DFT results

Task: estimate the r2SCAN+rVV10 result for MgCoB (P4/nmm).
Answer: average DOS within approximately ±0.4 eV of the Fermi level 0.252 states/eV per atom

Task: estimate the HSE06 hybrid DFT result for Ru₂CaBa₃O₈Cl (C2/m) (dopants on nearby sites).
Answer: average DOS within approximately ±0.4 eV of the Fermi level 0.345 states/eV per atom

Q: What does AM05 give for PdSe (palladium(II) selenide) (P4₂/mmc)?
A: The average DOS within approximately ±0.4 eV of the Fermi level is 0.522 states/eV per atom.

Task: estimate the HSE06 hybrid DFT result for nickel incorporated on the palladium sublattice (Ni_Pd) in 1T-palladium diselenide (P-3m1) (1 of 9 replaced).
Answer: average DOS within approximately ±0.4 eV of the Fermi level 0.291 states/eV per atom

Q: What does r2SCAN meta-GGA give for Sr4CaB3PN5 (Pm) (far pair)?
A: The average DOS within approximately ±0.4 eV of the Fermi level is 0.050 states/eV per atom.

Q: What does DFT-LDA give for Ba substituting for Ca in CaNbRh (P4/nmm) (1 in 8)?
A: The average DOS within approximately ±0.4 eV of the Fermi level is 0.774 states/eV per atom.

Task: estimate the r2SCAN meta-GGA result for Ni4Al (C2/m).
Answer: average DOS within approximately ±0.4 eV of the Fermi level 1.266 states/eV per atom

Task: estimate the MS-B86bl result for NbW2S3Se3 (P3m1).
Answer: average DOS within approximately ±0.4 eV of the Fermi level 0.258 states/eV per atom

Task: estimate the r2SCAN+SOC result for Ir₄MgSr₂Sb₃ (P-4m2).
Answer: average DOS within approximately ±0.4 eV of the Fermi level 0.484 states/eV per atom

Task: estimate the HSE06 hybrid DFT result for BiCd₄Pd₄ (C2/m).
Answer: average DOS within approximately ±0.4 eV of the Fermi level 0.297 states/eV per atom

Task: estimate the rev-vdW-DF2 result for a neutral platinum-site vacancy (V_Pt) (4-fold site) in Sn₄Pt₃RhCa₂ (P-4m2) (30-atom simulation cell).
Answer: average DOS within approximately ±0.4 eV of the Fermi level 0.474 states/eV per atom

Task: estimate the DFT (PBEsol) result for Ni₄Ti₇Sc (Cm) (two solute atoms far from each other).
Answer: average DOS within approximately ±0.4 eV of the Fermi level 1.370 states/eV per atom and pair binding energy (negative = bound) -0.455 eV